Simulation summary

GGA-PBEsol gives ordered KFeAl$_{0.5}$Ga$_{0.5}$H$_6$ (space group C2, monoclinic) (+3% biaxial strain parallel to (001), zero out-of-plane strain) an electron effective mass of 1.30 mₑ.

r2SCAN meta-GGA gives Al$_5$Ga$_2$P$_6$As (space group R3m, rhombohedral) (P = 4 GPa) an electron effective mass of 0.33 mₑ.

DFT-LDA predicts that MgZn$_5$STe$_3$Se$_2$ (space group Pm, monoclinic) has an electron effective mass of 0.11 mₑ.

HSE06 hybrid DFT gives ZrGeO4 (space group I41/a) an electron effective mass of 0.98 mₑ.

DFT-LDA predicts that AgBC$_4$As$_4$ (space group P$\bar{4}$3m, cubic) has an electron effective mass of 1.33 mₑ.

rev-vdW-DF2 predicts that CdI2-type HfS$_2$ has an electron effective mass of 0.56 mₑ.

vdW-DF-cx predicts that ZnSnSSe (space group P63mc) has an electron effective mass of 0.43 mₑ.

DFT-LDA gives KBa$_2$BiO$_5$ (potassium barium bismuth oxide) (space group Immm, orthorhombic) ((010)-plane biaxial strain: -1%) an electron effective mass of 0.63 mₑ.

GGA-PBEsol predicts that Ca$_2$Ta$_2$O$_7$ (calcium tantalum oxide) (space group Fd$\bar{3}$m, cubic) ((001)-plane biaxial strain: +2%) has an electron effective mass of 0.71 mₑ.

r2SCAN meta-GGA gives Ba$_2$HfSe$_4$ (barium hafnium selenide) (space group P2$_1$/m, monoclinic) ([100]–[010] shear strain: +2.25%) an electron effective mass of 0.66 mₑ.

HSE06+D3 gives C$_2$H$_6$Cd (space group P2$_1$/c, monoclinic) ([010]–[100] shear strain: +2.25%) an electron effective mass of 0.93 mₑ.

HSE06 hybrid DFT gives BaSrLaTaO$_6$ (space group Cm, monoclinic) (+1.5% uniaxial strain parallel to [001]) an electron effective mass of 0.81 mₑ.

r2SCAN meta-GGA predicts that Al$_3$PO$_7$ (space group R3m, rhombohedral) has an electron effective mass of 0.44 mₑ.

DFT-LDA predicts that FeTeCl$_7$ (space group P1, triclinic) (remark: doubtful) has an electron effective mass of 6.50 mₑ.

MS2 gives wurtzite AlN (space group P6$_3$mc, hexagonal) ([1$\bar{1}$00]–[11$\bar{2}$0] shear strain: +3%) an electron effective mass of 0.30 mₑ.

GGA-PBEsol gives vacancy-ordered double perovskite Rb$_2$SeBr$_6$ (space group Fm$\bar{3}$m, cubic) an electron effective mass of 0.33 mₑ.

DFT-LDA predicts that PbGeGa$_2$F$_{10}$ (space group C2, monoclinic) has an electron effective mass of 0.62 mₑ.

WC gives Cu2NbVO6 (space group R3) (-3% uniaxial strain along [0001]) (remark: doubtful) an electron effective mass of 2.62 mₑ.

GGA-PBEsol predicts that ordered In$_{0.5}$Al$_{0.5}$P$_{0.5}$As$_{0.5}$ (space group P3m1, trigonal) (+3% uniaxial strain parallel to [1$\bar{1}$00]) has an electron effective mass of 0.10 mₑ.

vdW-DF2 predicts that Li3SbO4 (space group I4/mmm) has an electron effective mass of 0.53 mₑ.

rVV10 gives C$_6$H$_6$IP (space group P2$_1$/m, monoclinic) an electron effective mass of 1.21 mₑ.

r2SCAN+D3(BJ) predicts that C$_{12}$H$_{16}$NiO$_2$Se$_8$ (space group P$\bar{1}$, triclinic) has an electron effective mass of 1.71 mₑ.

r2SCAN meta-GGA predicts that LaCdPS (space group R$\bar{3}$m, rhombohedral) ([0001]–[1$\bar{1}$00] shear strain: +5.4%) has an electron effective mass of 0.22 mₑ.

TASK predicts that C11H12FAtN4O3 (space group P1) has an electron effective mass of 2.56 mₑ.

TPSS predicts that BaPbHf2O6 (space group Pmm2) has an electron effective mass of 0.92 mₑ.

GGA-PBEsol gives Rb$_2$CaCl$_2$I$_2$ (space group I4/mmm, tetragonal) an electron effective mass of 0.33 mₑ.

TASK predicts that MgTiN$_2$ (magnesium titanium nitride) (space group P3m1, trigonal) (remark: doubtful) has an electron effective mass of 1.37 mₑ.

r2SCAN meta-GGA predicts that BiNbO$_4$ (bismuth niobium oxide) (space group Cmc2$_1$, orthorhombic) (+1% uniaxial strain parallel to [010]) (remark: doubtful: the result may have an error that comes from the set-up or the analysis) has an electron effective mass of 0.97 mₑ.

r2SCAN meta-GGA predicts that C$_3$H$_6$N$_8$ (space group P$\bar{1}$, triclinic) (remark: doubtful) has an electron effective mass of 4.11 mₑ.

GGA-PBEsol predicts that BaCaAl4Se4Te4 (space group C222) has an electron effective mass of 0.39 mₑ.

LAK predicts that CSe2 (space group P42/mnm) (+2.25% shear strain between [110] and [001]) has an electron effective mass of 1.24 mₑ.

TM gives NiPtO$_4$ (nickel platinum oxide) (space group P$\bar{3}$m1, trigonal) (-2% uniaxial strain parallel to [0001]) (remark: doubtful: the gap is so narrow that the bands may be inverted) an electron effective mass of 1.13 mₑ.